First-principles data

compound, symmetry, theory, result, experiment
ZnB2F8, No. 12, hybrid DFT (HSE06), high-frequency dielectric constant ε∞ 1.88; refractive index n 1.37; refractive index anisotropy (Δn) 0.063; R (below Eg) 0.024; electronic polarizability αe 6.73 Å³ per formula unit, -
NaH2PO4·H2O, Pna21, DFT (r2SCAN), high-frequency dielectric constant ε∞ 2.20; ionic part of the relative permittivity 2.96; refractive index n 1.48; refractive index anisotropy (Δn) 0.033; R (below Eg) 0.038; electronic polarizability αe 7.42 Å³ per formula unit, refractive index = 1.456; NaPO3(H2O)2 (triclinic): size of the birefringence = 0.009 (at 589 nm)
Mn2SrBaO5, No. 123, hybrid DFT (HSE06), high-frequency dielectric constant ε∞ 4.92; refractive index n 2.22; refractive index anisotropy (Δn) 0.174; R (below Eg) 0.143; electronic polarizability αe 16.0 Å³ per formula unit, -
SnAu2SrS4, No. 23, r²SCAN and r²SCAN+rVV10, high-frequency dielectric constant ε∞ 6.37; ionic part of the relative permittivity 6.80; refractive index n 2.52; refractive index anisotropy (Δn) 0.370; R (below Eg) 0.187; electronic polarizability αe 30.5 Å³ per formula unit, -